Compound	Space group	System	Functional	Remark	Enthalpy of formation [eV/atom]
Cs2PdH2	Pnnm	-	hybrid DFT (HSE06)	-	-0.34
Y2Rh3Si	P63/mmc, hexagonal	-	r2SCAN+SOC	doubtful: it includes the strain energy of another functional's geometry	-0.98
YHBrI	P-3m1, trigonal	two-dimensional crystal, layer count 1	rVV10	-	-1.55
Rb2Na3Br5	C2/m, monoclinic	-	BEEF-vdW	doubtful: it includes the strain energy of another functional's geometry	-1.82
Mg4Sc5Rh	P4/mmm, tetragonal	-	hybrid DFT (HSE06)	doubtful: it includes the strain energy of another functional's geometry	-0.28
Sc4HfN5	Immm, orthorhombic	-	PET-OMAD-S (machine-learned potential)	-	-2.13
FeAlGe	P4/nmm, tetragonal	-	hybrid DFT (HSE06)	doubtful: it includes the strain energy of another functional's geometry	0.13
ScHfZr2Ti4	Amm2, orthorhombic	-	DFT (PBEsol)	-	0.04
Sr2ZnPBi	Cmc21	-	DFT (LDA)	doubtful: it includes the strain energy of another functional's geometry	-0.83
TaWMo3S10	Cm, monoclinic	two-dimensional crystal, layer count 1	DFT (LDA)	doubtful: it includes the strain energy of another functional's geometry	-1.10
LiBrF4	I-4	-	revTPSS	doubtful: it includes the strain energy of another functional's geometry	-1.57
Al2PAs	R-3m, rhombohedral	-	hybrid DFT (HSE06)	doubtful: it includes the strain energy of another functional's geometry	-0.33
FeAl6Si2	P-62m, hexagonal	-	DFT (PBEsol)	-	-0.14
Sc3CoIn3Ge2	P-62m	-	SevenNet-0 (machine-learned potential)	-	-0.49
Ba2ZnNAs	P21/m, monoclinic	-	hybrid DFT (HSE06)	-	-0.82
Hf3Pd2NiGaAl2	Amm2	-	hybrid DFT (HSE06)	doubtful: it includes the strain energy of another functional's geometry	-0.80
Cs4AcY3Te8	C2/m, monoclinic	-	DFT (r2SCAN)	-	-1.69
NaIn2BiI6	R3	-	hybrid DFT (HSE06)	-	-0.75
SrZrPdTe3	P21/m, monoclinic	-	DFT (LDA)	doubtful: it includes the strain energy of another functional's geometry	-1.08
HgZnS2	Cm, monoclinic	-	MACE-MPA-0 (machine-learned potential)	-	-0.46
HfMoN2	P-6m2, hexagonal	-	DFT (r2SCAN)	-	-1.08
NbRuRhAl	P4mm, tetragonal	-	vdW-DF3-opt2	doubtful: it includes the strain energy of another functional's geometry	-0.62
B3AlNAs2P	Amm2, orthorhombic	-	DFT (r2SCAN)	-	-0.29
W3Mo3Cr2N8	P3m1, trigonal	-	MACE-MPA-0 (machine-learned potential)	-	-0.36